Calculated properties

According to r2SCAN, In substituting for Sn (site 2 of 5) in NaSn2 in C2/m (1 in 16) has a density of states within about 0.4 eV of the Fermi energy of 0.164 states/eV per atom.
According to rev-vdW-DF2, the point defect Bi_W (site 2 of 2) in TaNbW2S8 in Pmm2 (site fraction 1/4) has a density of states within about 0.4 eV of the Fermi energy of 0.366 states/eV per atom.